Simulation summary

Within r2SCAN, PdPt3Si2 (Pmc2_1) is found to have a plasma frequency of 3.31 eV, a root-mean-square Fermi velocity of 6.10 ×10⁵ m/s, a ρλ of 28.7 ×10⁻¹⁶ Ω m², a lowest free-carrier plasma energy of 2.51 eV, a largest intraband plasma frequency of 3.74 eV and a ρ × λ (best axis) of 22.4 ×10⁻¹⁶ Ω m².

Within r2SCAN, YZr2Co9 (R-3m) is found to have a number of 4d electrons per yttrium atom in filled states of 2.4, an Y 4d-band center vs. E_F (occupied states) of -2.81 eV, a number of 4d electrons per zirconium atom in filled states of 3.2, a Zr 4d-band center vs. E_F (occupied states) of -2.62 eV, a number of 3d electrons per cobalt atom in filled states of 7.8 and a Co 3d-band center vs. E_F (occupied states) of -2.60 eV.

KTlZnCl6 (P312) was studied in r2SCAN+rVV10, where its ΔH_f equals -1.41 eV per atom.

CrHI4 (C2/c) was studied in r2SCAN+U+rVV10, where its calculated bandgap equals 1.14 eV.